adsorbed CF3C(O)CO on Rh(211) by rev-vdW-DF2 => d_min(O–Rh), adsorbate O to surface Rh 2.01 angstrom, d_min(C–Rh), adsorbate C to surface Rh 1.98 angstrom, max. O-C bond length (adsorbate) 1.34 angstrom, max. C-C bond length (adsorbate) 1.54 angstrom, max. C-F bond length (adsorbate) 1.36 angstrom